Calculated properties

At the DFT (r2SCAN) level, Rh6ScP4 (P-6) shows a mean ε2 of the transitions between bands from 800 to 2500 nm of 26.8, a mean absorption of a small sphere in water from 700 to 1350 nm of 4.3 μm² per μm³ and a mean absorption of a small sphere in water from 400 to 700 nm of 10.9 μm² per μm³.
At the DFT (r2SCAN) level, β-Ta2N shows a mean ε2 of the transitions between bands from 800 to 2500 nm of 20.9, a mean absorption of a small sphere in water from 700 to 1350 nm of 4.3 μm² per μm³ and a mean absorption of a small sphere in water from 400 to 700 nm of 10.7 μm² per μm³.
According to r2SCAN+rVV10, In7ZnBa2 (P-4m2) has a mean ε2 of the transitions between bands from 800 to 2500 nm of 25.1, a mean absorption of a small sphere in water from 700 to 1350 nm of 5.2 μm² per μm³ and a mean absorption of a small sphere in water from 400 to 700 nm of 12.2 μm² per μm³.
According to DFT (r2SCAN), Co2FeB (Pnma) has a mean ε2 of the transitions between bands from 800 to 2500 nm of 50.8, a mean absorption of a small sphere in water from 700 to 1350 nm of 3.9 μm² per μm³ and a mean absorption of a small sphere in water from 400 to 700 nm of 13.2 μm² per μm³.